Computed values

* dissociation of RuO2Br2⁻ into RuO2Br and Br⁻ in the gas phase: ωB97M-V//ωB97X-D3(BJ) (remark: not checked against measurements) dissociation energy at 0 K 2.13 eV